| Crystal | Symmetry | Method | Density of states within about 0.4 eV of the Fermi level [states/eV per atom] |
|---|---|---|---|
| Ta2NbW3 | Cmmm | DFT-HSE06 | 0.651 |